Formula & Space group & System & Functional & Remark & Result \\
\hline
amorphous mixed oxide of indium, gallium and zinc in the atomic proportions 1:3:2 & - & Ga atom (neighbours O at 1.84, 1.92, 1.96 and 1.99 Å; H at 1.80 Å; nearest metal Zn at 2.87 Å; 1.8 Å from the defect) at an O vacancy holding one H (charge +1; as H on metal; the missing O was bonded to 2 In and 1 Ga; nearest metals Ga at 1.8 Å, In at 2.1 Å, In at 2.2 Å, Ga at 3.1 Å and Ga at 3.2 Å) & LAK on r2SCAN geometries & such values missed their lab check; a learned potential made the glass & ⁷¹Ga quadrupolar coupling constant C_Q 8.0 MHz; asymmetry parameter of the nuclear quadrupole interaction 0.67 \\
ordered Si$_{0.5}$Ge$_{0.5}$ & F$\bar{4}$3m & recoil event initiated on the germanium sublattice, one simulation of a primary knock-on atom with 4 bonds to silicon, 0 K cell of 144 atoms, launched with 11.9 eV roughly 3° off [$\bar{1}$$\bar{1}$$\bar{1}$] and 3° from head-on toward a bonded neighbor, launch line passing 0.1 Å from the silicon atom 2.4 Å ahead & r2SCAN molecular dynamics & - & potential energy increase ΔU with respect to the ideal lattice after 58.99 fs 8.14 eV; potential energy increase ΔU with respect to the ideal lattice after 89.66 fs 9.61 eV; potential energy increase ΔU with respect to the ideal lattice after 134.06 fs 9.71 eV; potential energy increase ΔU with respect to the ideal lattice after 198.65 fs 9.27 eV; potential energy increase ΔU with respect to the ideal lattice after 298.02 fs 9.68 eV; potential energy increase ΔU with respect to the ideal lattice after 447.07 fs 9.06 eV \\
isolated V⁰–Ir⁰ atom pair & - & state: lowest found, energy reference: free atoms & scalar-relativistic ωB97M-V & not checked against measurements; lacks spin-orbit coupling, which matters here & interatomic potential at 1 Å 133.3 eV; interatomic potential at 1.1 Å 78.73 eV; interatomic potential at 1.2 Å 45.42 eV; interatomic potential at 1.3 Å 24.92 eV; interatomic potential at 1.4 Å 12.63 eV; interatomic potential at 1.5 Å 5.416 eV \\
the reaction Mo(C6H6)2* → Mo(cyclo[CCHCHCHCHCH])(C6H6)* + H* on Mo(110) precovered with 1.1 C6H6 per nm² & - & 1.75 nm² cell & optB88-vdW//rev-vdW-DF2 & the same calculation in rev-vdW-DF2 missed its lab check on clean surfaces' barriers & activation barrier relative to the adsorbed reactant 0.82 eV; difference in gas-referenced transition-state energy between the covered and clean surfaces (covered − clean) 0.38 eV \\
freestanding (001)-oriented HfO$_{2}$ thin film 6 cation layers thick, cut from the ferroelectric orthorhombic Pca2_1 phase & - & [001] polar axis, two-sided H$_{2}$O adsorption, 4 per side per 26 Å² cell, sides defined by the as-cut polarization & one-shot HSE06 on r2SCAN+rVV10 orbitals and geometries & not checked against measurements & parent-crystal ΔE vs. bulk monoclinic (P21/c) 71.9 meV per cation \\
m-ZrO$_{2}$ & - & pair made of a H interstitial defect and substitutional Hf on the Zr site (H$_{i}$–Hf$_{Zr}$), charge +1, C1 symmetry, local vibrational mode: the highest of 2, mainly a stretch of O-H & HSE06 at r2SCAN's lattice & - & harmonic frequency 3573 cm^-1 \\
gaseous MoO2H2⁺ & - & doublet, rearranged, cation of: dihydridodioxomolybdenum & ωB97X-D3(BJ) & - & minimum Hirshfeld spin population on any O atom -0.02; highest Hirshfeld-partitioned spin population at a single O center 0.08; minimum Hirshfeld spin population on any H atom 0.00; highest Hirshfeld-partitioned spin population at a single H center 0.01 \\
otherwise clean Si(001)-2×1, with one P atom in the nearest like top site that isn't bonded to the site & - & reaction GeH3* → GeH2* + H* (decomposition of an adsorbed fragment; the group's H moves to a surface Si atom that is three or more bonds from its site, and its Ge atom bonds to a surface P atom that is two bonds from its site) at the two atoms of one dimer (Si-GeH3 and Si-H), 2.36 nm² cell & transition-state theory on HSE06-D3(BJ)//r2SCAN+rVV10 & r2SCAN+rVV10 missed its lab check on barriers; a bare dimer is flat rather than buckled in some state; a spin crossing wasn't calculated; a structure isn't fully relaxed; its electronic state is in doubt & log10 of the rate constant in s⁻¹ at 400 °C 7.5; log10 of the rate constant in s⁻¹ at 600 °C 8.6; log10 of the rate constant in s⁻¹ at 800 °C 9.4; log10 of the rate constant in s⁻¹ at 1000 °C 9.9 \\
unimolecular decomposition of BeF$_{2}$(g) to BeF(g) and F(g) & - & - & ωB97M-V//ωB97X-D3(BJ) & not checked against measurements & bond dissociation energy at 0 K 7.20 eV \\
t-ZrO$_{2}$:Pr (P42/nmc) with 6.25% Pr on the cation sublattice and 1.56% charge-compensating V_O on the O sublattice & - & no applied stress, one SQS realization with cell contents Zr$_{30}$Pr$_{2}$O$_{63}$ & hybrid DFT (HSE06) & not checked against measurements & shortest cell edge in the pseudocubic setting 5.111 Å; intermediate pseudocubic lattice parameter 5.111 Å; longest pseudocubic lattice parameter 5.222 Å \\
bare Ru(0001) & - & reaction Hf(NEtMe)4 → C12H31HfN4* + H* (by C-H scission; Hf(NEtMe)4 = tetrakis(ethylmethylamido)hafnium) at a full inhibitor layer of butanal (bound by butanal → C4H7O* + ½ H2; 3.8 per nm²), less one molecule per cell,, 1.57 nm² cell, gas at 10 Pa & transition-state theory on r2SCAN+rVV10 & not checked against measurements; assumes that the H is carried off; the inhibitors move aside, over an unknown barrier; with estimated vibrations & log10 of the net rate per site in s⁻¹ at 150 °C, for this reaction in the absence of competing ones -1.9; log10 of the net rate per site in s⁻¹ at 250 °C, for this reaction in the absence of competing ones -2.9; log10 of the net rate per site in s⁻¹ at 350 °C, for this reaction in the absence of competing ones -3.5 \\
amorphous SiO$_{2}$ with 4.1 OH/nm² & - & reaction Mo(CO)6 → Mo(CO)5* + CO at a full inhibitor layer of trimethoxy(phenyl)silane (bound by SiPh(OMe)3 + H* → SiC8H11O2* + CH4O; 2.1 per nm²), less one molecule per cell,, 1.45 nm² of surface per supercell & ωB97M-V//r2SCAN+rVV10 & not checked against measurements; one patch of a glass that a learned potential made; the reference layer relaxed to a lower form; the slab has a lower form & transition-state energy relative to the separated reactants 0.49 eV; activation energy E$_{a}$ referenced to the adsorbed state 1.25 eV; transition-state energy difference between the inhibited and uninhibited surfaces (inhibited − uninhibited, each at its best site) 0.27 eV; reaction energy from the separated reactants to the adsorbed products -0.01 eV; reaction energy to the fully separated products, referenced to the separated reactants 0.12 eV \\